SnGe2 in P-6m2, neutral Ge_i, 36-atom cell; PBE; calculated gap between filled and empty levels: 0.000 eV
ordered Ge0.875Si0.125 in P3m1, neutral F_i, 32-atom cell; LDA; calculated gap between filled and empty levels: 0.000 eV